Task: estimate the DFT-r2SCAN result for a (10-10)-oriented surface of hafnium titanium carbide Hf2TiC3 (P-3m1) (film 5.5 angstroms in thickness).
Answer: mean NN distance 2.069 angstrom, slab thickness d between the centres of the outermost atoms 4.162 angstrom and shortest interatomic distance 1.984 angstrom

Task: estimate the DFT-PBE result for a (10-10)-oriented surface of rubidium manganese bromide (RbMnBr3) (P63/mmc) (film 19.8 angstroms in thickness).
Answer: mean NN distance 2.892 angstrom, slab thickness d between the centres of the outermost atoms 17.57 angstrom and shortest interatomic distance 2.663 angstrom

Task: estimate the DFT-PBE result for the (11-20) surface of MgZn3O4 (P3m1) (6.6 Å film).
Answer: mean NN distance 1.927 angstrom, slab thickness d between the centres of the outermost atoms 5.002 angstrom and shortest interatomic distance 1.877 angstrom

Task: estimate the DFT-PBEsol result for a (001)-oriented surface of Au2AgSn intermetallic (Cmcm) (film 12.3 angstroms in thickness).
Answer: mean NN distance 2.916 angstrom, slab thickness d between the centres of the outermost atoms 9.807 angstrom and shortest interatomic distance 2.896 angstrom

Q: What does rev-vdW-DF2 give for a two-dimensional structure of SnSb2Te4 (R-3m) (1L)?
A: The mean NN distance is 3.070 angstrom, the out-of-plane distance between the outermost atoms is 11.15 angstrom and the unit-cell edge length a is 4.338 angstrom.

Q: What does DFT-PBEsol give for a (11-20)-oriented surface of ordered InP0.5As0.5 (R3m) (film 6.3 angstroms in thickness)?
A: The mean NN distance is 2.567 angstrom, the slab thickness d between the centres of the outermost atoms is 4.849 angstrom and the shortest interatomic distance is 2.514 angstrom.

Task: estimate the DFT-PBEsol result for a (010)-oriented surface of ordered Cd0.5Zn0.5Se (Cm) (film 6.2 angstroms in thickness).
Answer: mean NN distance 2.451 angstrom, slab thickness d between the centres of the outermost atoms 4.607 angstrom and shortest interatomic distance 2.369 angstrom

Q: What does DFT-PBE give for a (001) thin film of hafnium carbide (HfC) (approx. thickness 9 Å, Zr instead of the outermost Hf)?
A: The mean NN distance is 2.288 angstrom, the out-of-plane distance between the outermost atoms is 6.983 angstrom and the shortest interatomic distance between a substituted site and the remainder of the film is 2.260 angstrom.

Task: estimate the rev-vdW-DF2 result for a sheet of CaCl2 (R-3m) (3 layers).
Answer: mean NN distance 2.744 angstrom, out-of-plane distance between the outermost atoms 14.25 angstrom and average layer-to-layer distance 5.718 angstrom

Task: estimate the DFT-PBE result for a (100)-oriented surface of Hf4CN (Cmmm) (film 7.6 angstroms in thickness).
Answer: mean NN distance 2.233 angstrom, slab thickness d between the centres of the outermost atoms 6.522 angstrom and shortest interatomic distance 2.194 angstrom

Task: estimate the DFT-r2SCAN result for a (001)-oriented surface of CaBi2 intermetallic (Cmcm) (film 4.5 angstroms in thickness).
Answer: mean NN distance 3.077 angstrom, slab thickness d between the centres of the outermost atoms 2.754 angstrom and shortest interatomic distance 2.950 angstrom

Task: estimate the PBE+D3(BJ) result for a two-dimensional structure of SnSSe (P21/m) (1L).
Answer: mean NN distance 2.629 angstrom, out-of-plane distance between the outermost atoms 3.248 angstrom, unit-cell edge length a 3.748 angstrom and lattice parameter b 6.474 angstrom